When TaVSe5 (I4mm) (at 1.5 GPa) is calculated with PBEsol, the change in cell volume is -3.220 %.
When W₂SeTe₃ (P3̄m1, No. 164) (at a pressure of 1 GPa) is calculated with PBE+D3(BJ), the change in cell volume is -1.894 %.